[ωB97M-V/SMD//B3LYP-D4 with no outer waters] aqueous [Co(C4H5NO4)(H2O)3], octahedral, quartet, ligand bound by 1 amine N and 2 carboxyl O; ligand, in any protonation state: iminodiacetate: Wiberg bond order from Co to the ligand's carboxyl O = 0.20, Wiberg bond order from Co to the ligand's amine N = 0.19, lowest Wiberg bond order from Co to water = 0.14, highest Wiberg bond order from Co to water = 0.15